Calculated properties

* SiC in F-43m, in biaxial tension in (111), equal strains in the plane, free along its normal: PBEsol mean in-plane true stress (at 12% biaxial strain) 41.3 GPa, mean in-plane true stress (at 14% biaxial strain) 43.8 GPa, mean in-plane true stress (at 16% biaxial strain) 45.4 GPa, mean in-plane true stress (at 18% biaxial strain) 46.3 GPa, mean in-plane true stress (at 20% biaxial strain) 46.6 GPa, mean in-plane true stress (at 22% biaxial strain) 46.3 GPa
* Ru (ruthenium metal) in Fm-3m, in biaxial tension in (111), equal strains in the plane, free along its normal: r2SCAN (remark: run without spin, though a magnetic state lies lower at the highest stress; past the first instability in r2SCAN) mean in-plane true stress (at 15% biaxial strain) 43.6 GPa, mean in-plane true stress (at 16% biaxial strain) 42.0 GPa